RPBE run on NiO in P42/mmc, (101) facet, d_slab = 12.1 Å finished: surface energy σ = 0.91 J/m^2
PET-OMat-S (machine-learned potential) run on orthorhombic PtSi in Pnma, (100) facet, d_slab = 11.2 Å finished: surface energy σ = 1.31 J/m^2
GGA-PBEsol run on ordered CoP0.5As0.5 in Pmn21, (010) facet, d_slab = 15.6 Å finished: surface energy σ = 1.89 J/m^2
GGA-PBEsol run on YNaS2 in R-3m, (11-20) facet, d_slab = 9.8 Å finished: surface energy σ = 0.93 J/m^2
GGA-PBE run on rutile HfO2 in P42/mnm, (100) facet, d_slab = 12.1 Å finished: surface energy σ = 1.25 J/m^2
SevenNet-0 (machine-learned potential) run on Co3NiCu2 in C2/m, (100) surface, 4.1 Å film finished: surface energy σ = 1.56 J/m^2
LDA run on Sn4PbSe5 in I4/mmm, (110) facet, d_slab = 12.0 Å finished: surface energy σ = 0.23 J/m^2
GGA-PBEsol run on Sn in Cmce, (001) surface, 6.5 Å film (remark: doubtful: it includes the strain energy of another functional's geometry) finished: surface energy σ = 0.44 J/m^2 [expt.: Sn (phase not stated): mean surface energy 0.68 J/m² (at melting point)]
GGA-PBE run on α-SrSi2, (001) facet, d_slab = 8.1 Å (remark: doubtful: it includes the strain energy of another functional's geometry) finished: surface energy σ = 0.88 J/m^2
r²SCAN run on Ga2CO in R3m, (11-20) facet, d_slab = 8.2 Å finished: surface energy σ = 1.26 J/m^2
EAM (force field) run on Ni2Fe3 in R-3m, (0001) facet, d_slab = 4.1 Å finished: surface energy σ = 1.97 J/m^2
GGA-PBEsol run on sinoite (Si2N2O), (010) facet, d_slab = 8.3 Å finished: surface energy σ = 2.18 J/m^2
PET-OMat-S (machine-learned potential) run on TaVH in Cm, (010) surface, 6.4 Å film finished: surface energy σ = 2.34 J/m^2
GGA-PBE run on SnGeO4 in P21212, (010) surface, 7.7 Å film finished: surface energy σ = 1.10 J/m^2
GGA-PBE run on MgO in Fm-3m, (001) facet, d_slab = 10.4 Å (remark: doubtful: it includes the strain energy of another functional's geometry) finished: surface energy σ = 0.76 J/m^2 [expt.: surface energy 1.2 J/m² ((001) face, extrapolated to 0 K, cleavage or contact angle)]
PET-OMat-S (machine-learned potential) run on BeGeAs2 in R3m, (11-20) surface, 3.9 Å film finished: surface energy σ = 0.57 J/m^2